Relaxed structures from a DFT study of these cases:
- an O vacancy with added H near the interface of amorphous HfO2 on amorphous SiO2
- an O vacancy near the interface of amorphous HfO2 on amorphous SiO2

They can include metastable forms and reference structures, such as a clean host or a free molecule. Learned potentials proposed many of the starting structures, and made any amorphous part.

A periodic cell (HHf40O149Si35, charge -2, net moment 1 μB), relaxed in r2SCAN:
225
Lattice="11 0 0 0 11 0 0 0 24.3671" pbc="T T T"
O 6.996 3.703 0.037
Si 7.94 2.38 0.171
Hf 8.044 7.341 0.186
Hf 3.314 10.814 0.179
O 1.216 3.233 0.54
O 0.765 8.761 0.574
O 6.962 1.283 0.914
Hf 4.317 7.654 0.873
O 9.268 2.806 1.037
O 1.623 0.294 1.163
Hf 10.56 4.62 1.157
O 6.241 8.013 1.203
O 9.023 8.722 1.416
Hf 10.784 10.46 1.392
O 8.724 5.825 1.498
Hf 7.231 10.1 1.49
O 3.939 0.951 1.846
O 3.444 9.325 1.86
O 8.945 0.161 1.972
Hf 2.136 2.077 2.096
O 0.66 5.865 2.254
O 3.457 6.755 2.437
O 4.16 3.443 2.521
Hf 5.62 2.005 2.695
O 0.105 1.326 2.764
O 5.811 10.828 2.918
O 7.363 3.035 2.979
O 0.203 9.196 2.997
Hf 9.215 1.9 3.119
O 9.826 4.118 3.205
Hf 1.641 7.676 3.197
Hf 7.919 4.987 3.327
O 7.517 9.155 3.31
O 1.429 3.407 3.404
Hf 9.339 8.341 3.443
Hf 3.723 10.488 3.498
O 6.013 5.571 3.634
Hf 4.06 5.157 3.662
O 2.459 0.979 3.908
Hf 0.415 5.011 4.308
O 8.178 0.606 4.374
O 8.403 6.726 4.356
O 10.956 7.149 4.378
O 2.778 8.786 4.437
O 2.221 6.019 4.53
O 5.309 1.72 4.616
Hf 6.677 10.129 4.871
Hf 1.135 1.997 5.085
O 10.018 2.32 5.123
O 4.689 10.213 5.218
O 3.949 3.943 5.292
O 9.29 9.138 5.338
O 7.699 4.487 5.446
O 6.182 8.198 5.49
O 4.496 6.349 5.559
O 0.307 0.193 5.787
O 1.361 3.941 5.764
Hf 6.571 6.235 5.815
O 10.207 5.325 5.97
Hf 9.218 0.343 6.108
Hf 4.15 8.417 6.138
Hf 9.878 7.311 6.221
Hf 4.476 2.279 6.37
O 2.475 1.694 6.602
Hf 2.806 5.211 6.566
Hf 9.217 3.621 6.679
O 7.296 10.679 6.711
O 8.367 1.863 7.12
O 8.121 6.832 7.101
O 0.488 8.103 7.108
O 2.766 9.761 7.374
Hf 0.793 10.134 7.388
O 4.916 0.621 7.535
O 3.251 7.063 7.477
O 5.953 2.941 7.619
O 10.981 3.068 7.698
O 3.484 3.755 7.896
O 1.288 5.59 7.922
O 5.108 8.831 7.881
O 9.778 10.42 7.856
O 5.92 5.823 8.004
Hf 6.797 1.045 8.241
Hf 1.829 2.34 8.518
O 8.792 4.219 8.568
Hf 1.713 7.461 8.741
O 0.899 0.506 8.845
Hf 4.044 10.402 8.94
Hf 7.894 6.076 9.007
Hf 0.024 4.537 9.241
O 9.897 6.53 9.191
Hf 5.114 4.077 9.268
Hf 4.935 7.422 9.313
O 3.357 1.354 9.501
O 0.475 8.985 9.567
O 6.156 10.503 9.578
O 8.466 1.251 9.678
O 3.23 8.537 9.664
O 6.963 7.665 9.771
H 0.472 2.583 9.873
O 3.903 5.816 9.912
Hf 10.126 10.979 9.889
O 5.964 2.285 10.09
O 6.857 4.728 10.222
O 1.175 6.328 10.394
Hf 8 3.031 10.6
O 9.122 9.331 10.686
Hf 10.449 7.687 10.817
O 3.912 3.695 11.026
O 9.838 3.845 10.984
Hf 7.1 9.394 10.961
O 3.979 10.653 11.23
O 5.144 8.38 11.295
Hf 4.184 1.74 11.398
O 10.722 0.91 11.467
Hf 2.55 5.183 11.476
O 8.895 6.661 11.704
Hf 0.351 2.798 11.775
Si 4.198 9.373 12.19
O 7.314 10.908 12.188
O 2.357 1.822 12.393
O 7.806 2.492 12.449
O 0.428 7.574 12.519
O 5.409 1.59 12.936
O 7.267 8.191 12.939
O 2.829 8.932 12.927
Si 6.981 1.23 13.048
O 1.107 4.424 12.952
O 3.461 6.036 13.1
Si 8.381 6.988 13.181
O 5.203 9.725 13.451
Si 1.756 1.464 13.879
O 0.416 2.377 13.94
O 7.702 5.759 13.982
O 1.43 10.898 14.005
Si 0.093 7.347 14.075
Si 6.215 8.674 14.13
O 9.486 7.641 14.168
Si 2.085 9.454 14.283
O 9.627 4.076 14.404
Si 4.326 6.103 14.438
Si 0.284 4.276 14.457
O 5.426 7.327 14.501
O 7.448 0.955 14.585
O 5.024 4.638 14.65
O 0.398 5.928 14.725
O 0.946 8.481 14.853
O 2.842 1.887 14.982
Si 8.379 4.804 15.118
O 7.152 9.394 15.242
O 3.196 9.575 15.449
Si 7.75 10.859 15.704
O 7.216 3.846 15.756
O 3.546 6.371 15.863
O 0.696 3.865 16.005
Si 5.606 3.89 15.968
O 5.019 2.4 16.232
O 9.318 10.913 16.167
O 8.914 5.709 16.363
Si 3.489 1.928 16.453
O 0.446 1.343 16.911
Si 3.432 9.939 16.988
O 6.986 0.216 17.083
O 3.304 0.52 17.205
Si 0.997 2.873 17.217
O 5.034 4.707 17.269
Si 4.288 6.152 17.289
Si 10.093 0.593 17.427
O 2.609 2.91 17.394
O 4.948 9.633 17.369
O 5.529 7.153 17.551
Si 9.021 5.734 17.962
O 2.497 9.055 17.959
Si 6.218 10.252 18.101
O 9.232 1.734 18.216
O 3.209 6.487 18.454
O 10.354 6.496 18.466
O 0.311 3.289 18.637
O 8.886 4.253 18.564
O 7.814 6.501 18.649
O 7.077 8.965 18.58
O 10.386 10.48 18.574
Si 6.558 7.442 18.751
Si 9.764 3.019 19.058
Si 2.669 7.897 19.08
O 5.887 0.123 19.415
O 1.262 7.651 19.768
Si 10.73 7.205 19.87
Si 9.858 10.153 20.079
O 5.918 7.129 20.202
O 3.692 8.443 20.231
O 9.87 8.543 20.21
O 8.362 10.706 20.345
Si 6.939 0.421 20.602
O 7.121 2.011 20.728
O 9.581 2.831 20.664
O 10.518 6.151 21.089
Si 4.698 7.566 21.162
O 10.815 10.892 21.161
Si 8.245 2.799 21.588
O 3.847 6.297 21.685
O 7.699 4.277 21.927
O 6.274 10.879 21.959
O 5.361 8.445 22.364
Si 0.358 0.337 22.621
O 0.919 1.878 22.566
O 1.005 7.517 22.645
O 5.142 4.262 22.654
Si 10.648 6.571 22.662
O 2.536 4.13 22.754
Si 3.809 5.164 22.867
O 1.659 10.291 22.907
O 8.435 2.019 23.01
Si 6.135 9.708 23.036
Si 6.644 4.642 23.119
O 9.39 7.428 23.132
Si 1.949 2.783 23.467
O 6.786 6.168 23.532
Si 1.543 8.716 23.557
O 10.754 5.318 23.688
O 10.383 0.048 23.845
O 3.147 8.674 23.834
O 7.518 9.35 23.783
O 3.13 1.76 23.899
O 3.881 5.966 24.257
O 5.279 10.272 24.307

A periodic cell (HHf40O149Si35, charge -1), relaxed in r2SCAN:
225
Lattice="11 0 0 0 11 0 0 0 24.3671" pbc="T T T"
O 6.997 3.682 0.063
Si 7.964 2.373 0.187
Hf 8.035 7.34 0.183
Hf 3.313 10.782 0.201
O 1.201 3.259 0.553
O 0.793 8.761 0.583
O 6.998 1.261 0.928
Hf 4.322 7.624 0.886
O 9.287 2.799 1.063
O 1.644 0.301 1.233
Hf 10.583 4.609 1.164
O 6.24 8.009 1.219
O 9.034 8.709 1.414
Hf 10.822 10.444 1.408
O 8.711 5.821 1.512
Hf 7.26 10.086 1.491
O 3.996 0.908 1.84
O 3.443 9.302 1.859
O 8.99 0.151 1.983
Hf 2.248 2.121 2.058
O 0.651 5.872 2.273
O 4.159 3.396 2.486
O 3.451 6.729 2.457
Hf 5.654 1.972 2.682
O 0.142 1.366 2.881
O 5.841 10.801 2.927
O 7.378 3.024 2.981
O 0.205 9.16 3.007
Hf 9.227 1.89 3.123
O 9.829 4.11 3.221
Hf 1.638 7.651 3.212
Hf 7.915 4.982 3.281
O 7.534 9.123 3.305
O 1.499 3.45 3.387
Hf 9.343 8.295 3.431
Hf 3.747 10.467 3.49
O 6 5.506 3.65
Hf 4.037 5.109 3.662
O 2.539 1.004 3.882
Hf 0.399 4.99 4.324
O 8.177 0.592 4.365
O 8.39 6.678 4.358
O 10.95 7.12 4.4
O 2.775 8.77 4.446
O 5.347 1.71 4.604
O 2.205 5.984 4.564
Hf 6.694 10.085 4.867
Hf 1.122 1.971 4.972
O 10.007 2.321 5.17
O 4.707 10.18 5.21
O 3.869 3.886 5.257
O 9.274 9.102 5.325
O 7.683 4.436 5.48
O 6.179 8.157 5.479
O 4.489 6.293 5.565
O 0.291 0.164 5.665
O 1.275 3.858 5.813
Hf 6.561 6.202 5.806
O 10.189 5.301 5.989
Hf 9.211 0.348 6.086
Hf 4.152 8.378 6.131
Hf 9.868 7.301 6.226
Hf 4.477 2.243 6.33
O 2.443 1.63 6.573
Hf 9.15 3.633 6.649
Hf 2.766 5.188 6.562
O 7.311 10.656 6.705
O 8.39 1.845 7.145
O 8.112 6.815 7.1
O 0.474 8.114 7.111
Hf 0.852 10.136 7.241
O 2.795 9.714 7.329
O 4.895 0.589 7.513
O 3.231 7.032 7.472
O 5.955 2.906 7.566
O 3.498 3.705 7.832
O 9.831 10.377 7.792
O 1.223 5.622 7.871
O 5.108 8.783 7.88
O 5.912 5.793 7.996
O 0.007 3.02 8.078
Hf 6.777 1.014 8.224
Hf 1.883 2.284 8.437
O 8.787 4.234 8.529
O 0.942 0.472 8.716
Hf 1.688 7.447 8.736
Hf 4.04 10.356 8.928
Hf 7.861 6.053 8.998
Hf 5.115 4.037 9.231
O 9.869 6.513 9.243
Hf 10.982 4.616 9.322
Hf 4.912 7.376 9.317
O 3.349 1.309 9.481
H 1.812 3.946 9.471
O 8.443 1.151 9.647
O 0.464 8.966 9.608
O 6.106 10.482 9.577
O 3.212 8.502 9.65
O 6.954 7.642 9.77
Hf 10.153 10.896 9.764
O 3.882 5.762 9.895
O 5.97 2.243 10.036
O 6.85 4.678 10.199
O 1.152 6.262 10.41
Hf 7.979 2.955 10.547
O 9.123 9.33 10.693
O 3.908 3.622 10.94
O 9.787 3.813 10.938
Hf 10.43 7.686 10.853
Hf 7.087 9.38 10.949
O 10.864 1.101 11.106
O 3.876 10.601 11.239
O 5.141 8.363 11.266
Hf 4.136 1.683 11.396
Hf 2.515 5.024 11.446
O 8.891 6.67 11.762
Hf 0.142 2.788 12.047
Si 4.169 9.314 12.17
O 7.298 10.888 12.172
O 2.354 1.97 12.374
O 7.864 2.438 12.42
O 0.399 7.601 12.556
O 5.416 1.603 12.888
O 7.231 8.216 12.934
Si 6.978 1.212 13.028
O 3.443 5.883 13.029
O 2.887 8.707 12.951
O 1.024 4.395 13.195
Si 8.352 7.036 13.216
O 5.162 9.739 13.42
Si 1.847 1.479 13.86
O 0.312 1.901 13.884
O 7.687 5.814 14.036
O 2.091 10.911 13.995
Si 0.042 7.562 14.115
Si 6.146 8.668 14.113
O 9.43 7.758 14.195
Si 2.278 9.37 14.314
O 9.669 4.21 14.444
Si 4.307 6.034 14.367
O 5.359 7.298 14.388
O 7.415 0.936 14.57
Si 0.265 4.624 14.63
O 5.065 4.609 14.618
O 0.872 8.759 14.802
O 2.787 2.219 14.938
O 0.41 6.21 14.905
Si 8.352 4.846 15.161
O 7.046 9.38 15.259
O 3.311 9.209 15.551
Si 7.645 10.851 15.72
O 7.222 3.838 15.766
O 3.524 6.305 15.789
O 0.693 3.915 16.02
Si 5.603 3.894 15.971
O 9.193 10.895 16.241
O 4.991 2.418 16.254
Si 3.442 1.977 16.384
O 8.888 5.731 16.407
O 3.209 0.466 16.866
O 0.343 1.377 16.888
O 6.798 0.245 17.036
Si 3.368 9.887 17.009
Si 0.951 2.872 17.22
O 5.036 4.747 17.25
Si 4.301 6.203 17.214
O 2.556 2.836 17.442
O 5.568 7.2 17.404
Si 10.018 0.608 17.45
O 4.796 9.662 17.669
Si 8.972 5.747 18.01
O 2.345 9.137 18.014
Si 6.161 10.304 18.16
O 9.165 1.745 18.257
O 3.249 6.605 18.38
O 10.321 6.484 18.491
O 7.075 9.02 18.536
O 0.253 3.318 18.619
O 8.816 4.266 18.609
O 10.372 10.513 18.597
O 7.776 6.546 18.668
Si 6.524 7.501 18.673
Si 9.72 3.037 19.076
Si 2.627 7.944 19.083
O 5.928 0.191 19.475
O 1.259 7.563 19.782
Si 10.715 7.188 19.89
O 5.819 7.192 20.093
Si 9.874 10.159 20.103
O 9.891 8.549 20.224
O 3.604 8.484 20.276
O 8.386 10.712 20.406
Si 6.98 0.458 20.658
O 9.611 2.861 20.69
O 7.158 2.047 20.774
O 10.489 6.138 21.11
Si 4.662 7.6 21.135
O 10.852 10.881 21.182
Si 8.286 2.829 21.625
O 3.868 6.303 21.69
O 7.735 4.302 21.979
O 6.302 10.924 22.013
O 5.382 8.465 22.319
Si 0.387 0.334 22.637
O 0.953 1.873 22.581
O 0.995 7.518 22.648
O 5.153 4.251 22.659
Si 10.638 6.57 22.672
O 2.547 4.128 22.756
Si 3.824 5.164 22.862
O 1.694 10.293 22.938
O 8.486 2.032 23.037
Si 6.136 9.713 23.036
Si 6.645 4.632 23.147
O 9.381 7.429 23.14
Si 1.948 2.802 23.488
O 6.761 6.157 23.573
Si 1.562 8.701 23.558
O 10.751 5.325 23.708
O 3.164 8.641 23.835
O 7.513 9.339 23.795
O 10.42 0.046 23.869
O 3.106 1.801 24.032
O 3.884 5.944 24.266
O 5.271 10.261 24.309

A periodic cell (HHf40O149Si35, charge +1), relaxed in r2SCAN:
225
Lattice="11 0 0 0 11 0 0 0 24.3671" pbc="T T T"
O 7.017 3.666 0.121
Hf 7.982 7.383 0.145
Si 8.004 2.362 0.192
Hf 3.217 10.749 0.292
O 0.746 8.623 0.53
O 1.117 3.315 0.613
O 7.046 1.224 0.925
Hf 4.284 7.599 0.95
O 9.314 2.818 1.079
Hf 10.548 4.707 1.177
O 6.2 8.069 1.266
Hf 10.748 10.228 1.291
O 1.487 0.255 1.386
O 8.666 5.779 1.358
O 9.005 8.685 1.477
Hf 7.307 10.114 1.546
O 3.905 0.876 1.905
O 3.397 9.291 1.915
O 9.102 0.188 2.032
Hf 2.186 2.16 2.101
O 4.149 3.334 2.418
O 0.517 5.998 2.395
O 3.347 6.722 2.513
Hf 5.644 1.938 2.616
O 7.375 2.965 2.927
O 5.825 10.825 2.907
Hf 7.762 4.951 3.037
O 0.176 9.112 3.045
O 0.253 1.766 3.086
Hf 9.275 1.958 3.137
O 9.758 4.212 3.246
Hf 1.619 7.66 3.328
O 1.771 3.748 3.412
O 7.617 9.281 3.407
O 5.82 5.461 3.474
Hf 3.658 10.508 3.543
Hf 3.789 4.969 3.584
Hf 9.341 8.305 3.59
O 2.575 1.135 4.01
O 8.185 6.674 4.088
O 8.256 0.662 4.43
Hf 0.294 5.089 4.417
O 2.72 8.852 4.536
O 5.432 1.74 4.59
O 2.144 6.077 4.673
O 10.856 7.14 4.656
Hf 6.662 10.261 4.875
Hf 1.108 2.122 5.04
O 4.668 10.302 5.228
O 9.951 2.491 5.252
O 7.504 4.459 5.265
O 3.884 3.982 5.352
Hf 6.52 6.364 5.418
O 6.14 8.327 5.407
O 9.258 9.009 5.537
O 0.281 0.297 5.692
O 4.502 6.405 5.663
O 1.255 3.988 5.858
Hf 9.224 0.449 6.182
Hf 4.478 2.252 6.249
O 10.084 5.326 6.191
Hf 4.148 8.493 6.195
Hf 8.838 3.743 6.496
Hf 2.791 5.311 6.619
Hf 9.826 7.338 6.59
O 2.443 1.74 6.67
O 7.348 10.701 6.739
O 7.834 6.638 7.033
O 8.356 1.928 7.203
O 2.875 9.905 7.249
Hf 0.942 10.219 7.206
O 0.522 8.235 7.289
O 4.907 0.673 7.492
O 5.918 2.974 7.509
O 3.222 7.131 7.601
O 5.083 8.875 7.947
O 9.95 10.488 7.874
O 3.377 3.876 8.018
O 1.22 5.686 7.983
O 0.049 3.006 8.114
Hf 6.768 1.04 8.226
Hf 1.856 2.287 8.532
O 8.717 4.257 8.537
O 5.569 5.795 8.502
O 1.129 0.405 8.861
O 9.694 6.733 8.902
Hf 1.676 7.505 8.974
Hf 4.014 10.543 8.96
Hf 10.771 4.766 9.071
Hf 7.643 6.118 9.077
Hf 5.133 3.928 9.24
Hf 4.73 7.511 9.354
H 2.277 4.413 9.506
O 8.51 1.111 9.628
O 3.507 1.559 9.569
O 3.114 8.849 9.644
O 6.081 10.581 9.554
O 6.819 7.781 9.673
O 0.425 8.928 9.919
Hf 10.21 10.835 9.859
O 6.139 2.252 9.997
O 1.595 3.953 10.048
O 3.094 6.363 10.2
Hf 8.129 3.009 10.316
O 6.885 4.608 10.264
O 9.047 9.282 10.598
O 9.964 3.848 10.841
Hf 10.338 7.529 10.825
Hf 7.056 9.46 10.87
O 4.037 3.926 11
O 5.114 8.476 11.248
O 10.744 1.125 11.287
O 8.565 6.435 11.288
O 4.046 10.827 11.352
Hf 4.233 1.923 11.508
Hf 2.336 5.304 11.692
O 0.87 6.881 12.246
Si 4.244 9.47 12.193
O 7.377 10.914 12.156
O 8.287 2.379 12.348
O 2.514 2.047 12.454
Hf 10.379 2.611 12.46
Si 8.283 6.865 12.814
O 7.232 8.119 12.81
O 2.935 8.801 12.846
O 5.714 1.871 12.852
Si 7.189 1.26 12.991
O 0.824 4.214 13.102
O 3.395 5.97 13.235
O 9.714 7.597 13.184
O 5.254 9.736 13.477
Si 0.249 7.276 13.703
Si 1.896 1.511 13.847
O 7.856 5.763 13.895
O 2.033 10.926 13.945
O 0.33 1.836 14.002
Si 6.273 8.642 14.086
Si 2.231 9.382 14.189
O 0.816 8.624 14.335
O 7.659 0.968 14.518
O 9.641 4.011 14.454
Si 4.357 6.085 14.513
O 5.476 7.298 14.484
Si 0.241 4.489 14.621
O 5.072 4.633 14.678
O 0.294 6.103 14.784
O 2.796 2.202 14.986
Si 8.365 4.818 15.132
O 7.311 9.361 15.108
O 3.118 9.166 15.506
Si 7.869 10.829 15.641
O 7.227 3.846 15.736
O 3.57 6.332 15.919
O 0.73 3.901 16.028
Si 5.611 3.871 16.009
O 9.414 10.873 16.154
O 5.023 2.381 16.261
O 8.92 5.753 16.323
Si 3.469 1.941 16.423
O 3.202 0.43 16.887
O 0.456 1.377 16.913
Si 3.435 9.845 16.935
O 7.049 0.184 16.975
Si 1.017 2.875 17.265
O 5.082 4.706 17.309
O 4.986 9.703 17.258
Si 10.13 0.59 17.434
Si 4.291 6.133 17.363
O 2.623 2.854 17.471
O 5.477 7.194 17.612
Si 8.997 5.748 17.95
O 2.581 9.059 18.048
Si 6.252 10.28 18.033
O 9.239 1.723 18.206
O 8.857 4.242 18.477
O 3.196 6.446 18.511
O 10.331 6.497 18.451
O 0.288 3.326 18.639
O 7.776 6.502 18.608
O 7.068 8.986 18.569
O 10.443 10.486 18.576
Si 6.545 7.471 18.786
Si 9.736 3.029 19.04
Si 2.68 7.869 19.145
O 5.948 0.198 19.318
O 1.239 7.64 19.759
Si 10.707 7.206 19.861
Si 9.887 10.158 20.071
O 9.851 8.548 20.193
O 5.949 7.156 20.253
O 3.675 8.38 20.331
O 8.408 10.756 20.317
Si 6.959 0.425 20.56
O 9.546 2.879 20.646
O 7.106 2.011 20.78
O 10.46 6.152 21.078
Si 4.72 7.527 21.237
O 10.871 10.864 21.16
Si 8.238 2.81 21.608
O 3.905 6.234 21.767
O 6.277 10.794 21.867
O 7.674 4.273 21.996
O 5.365 8.401 22.454
Si 0.359 0.308 22.63
O 0.892 1.859 22.642
Si 10.615 6.597 22.638
O 0.977 7.54 22.555
O 2.514 4.098 22.822
O 5.122 4.174 22.782
Si 3.806 5.11 22.949
O 8.49 2.034 23.031
Si 6.072 9.743 23.043
O 1.677 10.283 22.99
O 9.353 7.453 23.124
Si 6.623 4.599 23.198
Si 1.561 8.656 23.526
Si 1.858 2.809 23.563
O 6.723 6.134 23.612
O 10.778 5.389 23.713
O 10.351 10.953 23.814
O 3.137 8.601 23.891
O 7.447 9.41 23.854
O 2.96 1.802 24.206
O 5.146 10.393 24.208
O 3.856 5.906 24.351

A periodic cell (HHf40O149Si35, net moment 1 μB), relaxed in r2SCAN:
225
Lattice="11 0 0 0 11 0 0 0 24.3671" pbc="T T T"
O 6.99 3.686 0.063
Si 7.957 2.377 0.174
Hf 8.025 7.361 0.153
Hf 3.301 10.78 0.197
O 1.173 3.269 0.545
O 0.775 8.748 0.571
O 6.998 1.265 0.933
Hf 4.32 7.624 0.876
O 9.28 2.807 1.056
Hf 10.578 4.622 1.144
O 6.235 8.031 1.225
O 1.631 0.283 1.253
O 9.018 8.705 1.424
Hf 10.809 10.421 1.385
O 8.704 5.823 1.47
Hf 7.249 10.089 1.496
O 3.981 0.913 1.837
O 3.433 9.298 1.852
O 8.992 0.15 1.983
Hf 2.23 2.123 2.034
O 0.638 5.882 2.274
O 4.154 3.398 2.493
O 3.437 6.734 2.455
Hf 5.643 1.968 2.67
O 0.141 1.399 2.892
O 5.815 10.807 2.92
O 7.362 3.032 2.958
O 0.194 9.149 3.006
Hf 9.219 1.893 3.098
O 9.806 4.133 3.217
Hf 7.891 4.984 3.194
Hf 1.62 7.641 3.203
O 7.541 9.169 3.336
O 1.501 3.472 3.372
Hf 9.332 8.305 3.437
Hf 3.711 10.468 3.477
Hf 4.014 5.111 3.641
O 5.976 5.541 3.595
O 2.532 1.024 3.872
Hf 0.388 4.99 4.321
O 8.343 6.678 4.325
O 8.175 0.61 4.372
O 10.918 7.102 4.413
O 2.739 8.775 4.449
O 5.387 1.705 4.615
O 2.197 5.986 4.565
Hf 1.11 1.98 4.947
Hf 6.648 10.15 4.859
O 9.987 2.339 5.153
O 4.657 10.21 5.208
O 3.91 3.906 5.283
O 7.618 4.435 5.413
O 6.148 8.21 5.445
O 9.315 9.092 5.351
O 4.488 6.313 5.554
O 0.286 0.173 5.659
Hf 6.549 6.26 5.676
O 1.298 3.871 5.793
O 10.181 5.279 6.03
Hf 9.205 0.341 6.089
Hf 4.119 8.396 6.123
Hf 9.843 7.285 6.24
Hf 4.497 2.242 6.322
O 2.468 1.64 6.53
Hf 9.044 3.619 6.539
Hf 2.784 5.169 6.555
O 7.303 10.661 6.706
O 8.048 6.79 7.051
O 0.486 8.013 7.139
O 8.387 1.835 7.161
Hf 0.832 10.042 7.173
O 2.79 9.737 7.303
O 3.172 7.035 7.442
O 4.899 0.6 7.527
O 5.954 2.921 7.585
O 9.837 10.345 7.788
O 3.452 3.694 7.894
O 5.082 8.785 7.88
O 0.009 2.995 7.968
O 1.282 5.498 7.973
O 5.844 5.796 8.077
Hf 6.778 1.008 8.246
Hf 1.845 2.194 8.375
O 8.815 4.258 8.464
O 0.975 0.395 8.639
Hf 1.7 7.39 8.804
Hf 4.018 10.371 8.926
Hf 7.798 6.061 8.962
Hf 10.835 4.627 9.133
Hf 5.109 4.049 9.238
O 9.826 6.53 9.166
Hf 4.911 7.402 9.325
O 3.331 1.327 9.485
O 3.187 8.519 9.643
O 0.456 8.909 9.622
O 6.102 10.483 9.582
O 8.47 1.137 9.662
O 6.957 7.655 9.769
Hf 10.184 10.844 9.755
O 3.812 5.824 9.92
H 1.392 3.532 9.986
O 5.991 2.246 10.051
O 6.903 4.645 10.185
O 1.068 6.18 10.442
Hf 8.059 2.947 10.554
O 9.124 9.313 10.706
O 9.961 3.76 10.846
Hf 10.401 7.636 10.863
O 10.975 1.089 11.008
O 3.919 3.673 10.967
Hf 7.09 9.393 10.967
O 3.902 10.632 11.241
O 5.134 8.38 11.259
Hf 4.225 1.715 11.368
Hf 2.587 5.159 11.543
O 8.864 6.622 11.75
Hf 0.408 2.769 11.949
Si 4.175 9.338 12.172
O 7.322 10.903 12.181
O 2.426 1.953 12.368
O 7.905 2.454 12.409
O 0.396 7.573 12.55
O 5.46 1.63 12.893
O 7.218 8.198 12.92
O 2.883 8.723 12.929
Si 7.02 1.233 13.039
O 3.484 5.939 13.131
O 0.981 4.445 13.174
Si 8.329 7.006 13.206
O 5.173 9.742 13.421
O 0.349 1.918 13.768
Si 1.884 1.467 13.855
O 7.665 5.793 14.035
O 2.077 10.903 13.991
Si 0.026 7.554 14.112
Si 6.17 8.686 14.124
O 9.414 7.739 14.165
Si 2.264 9.36 14.303
O 9.651 4.224 14.513
Si 4.352 6.064 14.473
O 5.396 7.327 14.469
O 7.459 0.968 14.576
Si 0.243 4.636 14.633
O 5.082 4.626 14.688
O 0.849 8.765 14.776
O 2.797 2.206 14.943
O 0.402 6.22 14.923
Si 8.331 4.87 15.203
O 7.094 9.409 15.235
O 3.295 9.193 15.533
Si 7.693 10.87 15.717
O 7.23 3.841 15.819
O 3.562 6.322 15.884
O 0.734 3.903 15.989
Si 5.614 3.881 16.031
O 9.242 10.899 16.22
O 5.004 2.396 16.262
Si 3.455 1.959 16.395
O 8.82 5.816 16.424
O 3.22 0.446 16.861
O 0.367 1.383 16.868
O 6.856 0.245 17.043
Si 3.397 9.865 16.992
Si 0.971 2.878 17.211
O 5.038 4.705 17.323
Si 4.334 6.176 17.309
Si 10.049 0.612 17.441
O 2.574 2.829 17.443
O 5.619 7.148 17.486
O 4.855 9.64 17.582
Si 8.984 5.774 18.023
O 2.401 9.118 18.02
Si 6.191 10.292 18.142
O 9.188 1.746 18.241
O 10.358 6.489 18.472
O 3.283 6.586 18.468
O 0.268 3.324 18.606
O 8.837 4.269 18.558
O 7.101 9.017 18.551
O 10.394 10.518 18.589
Si 6.57 7.497 18.743
O 7.836 6.558 18.784
Si 9.731 3.044 19.056
Si 2.652 7.948 19.119
O 5.921 0.177 19.453
O 1.267 7.596 19.796
Si 10.726 7.201 19.876
Si 9.875 10.163 20.089
O 5.853 7.218 20.161
O 9.887 8.554 20.208
O 3.623 8.504 20.31
O 8.389 10.726 20.388
Si 6.973 0.456 20.635
O 9.597 2.877 20.671
O 7.145 2.046 20.761
O 10.49 6.146 21.092
Si 4.669 7.611 21.173
O 10.849 10.879 21.178
Si 8.274 2.833 21.607
O 3.863 6.313 21.708
O 7.721 4.303 21.973
O 6.296 10.915 21.99
O 5.371 8.461 22.38
Si 0.38 0.338 22.627
O 0.944 1.877 22.573
O 0.993 7.524 22.633
O 5.141 4.249 22.666
Si 10.635 6.579 22.651
O 2.535 4.134 22.756
Si 3.815 5.165 22.868
O 1.689 10.3 22.944
O 8.475 2.037 23.025
Si 6.129 9.733 23.042
Si 6.635 4.633 23.143
O 9.379 7.441 23.123
Si 1.927 2.812 23.482
Si 1.554 8.702 23.549
O 6.749 6.159 23.578
O 10.75 5.339 23.696
O 3.154 8.645 23.838
O 7.51 9.364 23.803
O 10.414 0.05 23.863
O 3.071 1.814 24.065
O 3.875 5.937 24.279
O 5.265 10.295 24.31
